- Ru₂AgGa₄ (space group I4/mmm): AM05 density of states N(E) averaged over approximately EF ± 0.2 eV 0.447 states/eV per atom
- Fe5Al4Si (space group P4/mmm), -3% biaxial strain in the (110) plane: PBEsol lowest zone-centre optic mode frequency (negative when imaginary) 109.0 cm-1
- BaSrZr₂O₆ (space group R3): vdW-DF3-opt1 highest zone-center phonon frequency of the computed cell 657.3 cm-1, SrZrO₃–BaZrO₃ mixing energy (R3̄ endmembers as reference) -0.181 meV atom⁻¹
- LiCdPO₄ (space group I4̄): MACE-MPA-0+D3(BJ) (machine-learned potential) single-crystal elastic constant C44 26.37 GPa, Poisson's ratio (Voigt–Reuss–Hill average) 0.350, longitudinal wave speed cL in a polycrystal 4.850 km s⁻¹, speed of sound (shear waves, polycrystal) 2.327 km s⁻¹, elastic Debye temperature θD 328.4 K
- Mg5SeTe4 (space group I-4m2), on the lattice of Mg5STe4: PBEsol (remark: without LO-TO splitting) highest-frequency Γ mode without LO–TO splitting 295 cm-1
- Cd₆BeS₇ (space group R3m): PBEsol effective mass of electrons 0.14 m_e
- AlCl₃ (space group R3̄): r2SCAN+rVV10 computed minimum direct energy gap 6.181 eV
- PbCdSnS3 (space group P3m1): PBEsol enthalpy of formation -0.52 eV atom⁻¹
- Nb₄Au (space group I4/m): WC density of states N(E) averaged over approximately EF ± 0.4 eV 1.005 states/eV per atom
- bct Sn (space group I4/mmm): PBEsol bulk modulus 55 GPa [experiment: bulk modulus = 56.65 GPa (body-centered tetragonal, high-pressure phase, extrapolated to zero pressure, diamond anvil XRD)]
- Na₃InI₂Cl₄ (space group P1̄), biaxial ε∥ = +3%, (001) plane: PET-OMAD-S+D3(BJ) (machine-learned potential) lowest zone-centre optic mode frequency (negative when imaginary) 28.29 cm-1
- Zr₂TiS₂Se₄ (space group P3m1): rVV10 G_VRH 22.27 GPa, Hill Young's modulus EH 55.46 GPa, single-crystal elastic constant C11 108.8 GPa, single-crystal elastic constant C12 25.71 GPa, single-crystal elastic constant C13 12.66 GPa, single-crystal elastic constant C33 43.18 GPa